{"formula": "TiNi3Pt", "sg": "Cm, monoclinic", "xc": "r2SCAN+rVV10", "density of states within about 0.4 eV of the Fermi level [states/eV per atom]": 1.189, "energy of mixing from TiNi4 and TiPt4 in the I4/m structure [meV/atom]": -49.09}
{"formula": "ordered Ta0.5Nb0.5Pt4", "sg": "P4/m, tetragonal", "xc": "HSEsol+SOC", "density of states within about 0.4 eV of the Fermi level [states/eV per atom]": 0.660, "energy of mixing from TaPt4 and NbPt4 in the I4/m structure [meV/atom]": -0.459}